According to transition-state theory on ωB97M-V//r2SCAN+rVV10, the reaction O-Si(OEt)3* → O-SiH(OEt)2* + MeCH=O (β-hydride elimination; following O-H* + Si(OEt)4 → O-Si(OEt)3* + EtOH; the grafted Si is bonded to one O of the surface) on SiO$_{2}$(101) surface (α-cristobalite) bearing 4.9 OH/nm² as single silanols (periodic surface cell, 1.63 nm²) (remark: not checked against measurements) has a log10[k(100 °C)/s⁻¹] of -31.2, a log10[k(200 °C)/s⁻¹] of -21.9, a log10[k(300 °C)/s⁻¹] of -15.8 and a log10[k(400 °C)/s⁻¹] of -11.5.